Simulation summary

According to HSE06 hybrid DFT, CoGe2 (Fm-3m) (remark: doubtful: it includes the strain energy of another functional's geometry) has a total energy with respect to the I4/mcm structure of -55.73 meV/atom. According to AM05, the strontium niobium oxide SrNbO3 (P4/mbm) (remark: doubtful: it includes the strain energy of another functional's geometry) has a total energy with respect to the I4/mcm structure of -4.16 meV/atom.